| Compound | System | Method | Remark | Result |
|---|---|---|---|---|
| an isolated pair of neutral Br and Hg atoms | lowest electronic state found, spin-unrestricted | scalar-relativistic r2SCAN | - | 2M_S at R = 2.4 Å 1 |
| neutral Cd atom interacting with a neutral La atom in vacuum | lowest electronic state found, unrestricted calculation | scalar-relativistic Hartree-Fock | unlike r2SCAN's | 2M_S at R = 0.6 Å 3; 2M_S at R = 0.7 Å 3; 2M_S at R = 1 Å 3; 2M_S at R = 1.3 Å 3; 2M_S at R = 1.4 Å 3 |
| neutral Ga atom interacting with a neutral Sb atom in vacuum | lowest electronic state found, unrestricted calculation | scalar-relativistic r2SCAN | - | 2M_S at R = 0.8 Å 0.00; 2M_S at R = 0.9 Å 0.00; 2M_S at R = 1 Å 0.00; 2M_S at R = 1.1 Å 0.00; 2M_S at R = 1.2 Å 0.00; 2M_S at R = 1.3 Å 0.00 |
| neutral As atom interacting with a neutral Hf atom in vacuum | lowest electronic state found, unrestricted calculation | scalar-relativistic MP2 | unlike r2SCAN's | 2M_S at R = 0.9 Å 1 |
| neutral O atom interacting with a neutral Xe atom in vacuum | lowest electronic state found, unrestricted calculation | scalar-relativistic Hartree-Fock | unlike r2SCAN's | 2M_S at R = 2 Å 2 |
| neutral Al atom interacting with a neutral Mn atom in vacuum | lowest electronic state found, unrestricted calculation | scalar-relativistic r2SCAN | - | 2M_S at R = 0.45 Å 0.00; 2M_S at R = 0.5 Å 0.00; 2M_S at R = 0.6 Å 0.00; 2M_S at R = 0.7 Å 0.00; 2M_S at R = 0.9 Å 2; 2M_S at R = 1 Å 2 |
| an isolated pair of neutral Y and Cs atoms | lowest electronic state found, spin-unrestricted | scalar-relativistic LDA | unlike r2SCAN's | 2M_S at R = 0.6 Å 2; 2M_S at R = 1.1 Å 0.00; 2M_S at R = 1.4 Å 2; 2M_S at R = 1.5 Å 2; 2M_S at R = 1.6 Å 2 |
| neutral O atom interacting with a neutral Ir atom in vacuum | lowest electronic state found, unrestricted calculation | scalar-relativistic LDA | unlike r2SCAN's | 2M_S at R = 0.6 Å 1 |
| neutral Nb atom interacting with a neutral Bi atom in vacuum | lowest electronic state found, unrestricted calculation | scalar-relativistic Hartree-Fock | unlike r2SCAN's | 2M_S at R = 1.4 Å 4; 2M_S at R = 2 Å 4 |
| neutral Sc atom interacting with a neutral Ta atom in vacuum | lowest electronic state found, unrestricted calculation | scalar-relativistic r2SCAN | - | 2M_S at R = 1.8 Å 2; 2M_S at R = 2 Å 2; 2M_S at R = 2.2 Å 2 |
| neutral Cu atom interacting with a neutral Y atom in vacuum | lowest electronic state found, unrestricted calculation | scalar-relativistic r2SCAN | - | 2M_S at R = 2 Å 2 |
| neutral N atom interacting with a neutral Sc atom in vacuum | lowest electronic state found, unrestricted calculation | scalar-relativistic MP2 | unlike r2SCAN's | 2M_S at R = 0.125 Å 2; 2M_S at R = 0.15 Å 2; 2M_S at R = 0.2 Å 2; 2M_S at R = 0.25 Å 2; 2M_S at R = 0.3 Å 2; 2M_S at R = 0.35 Å 2 |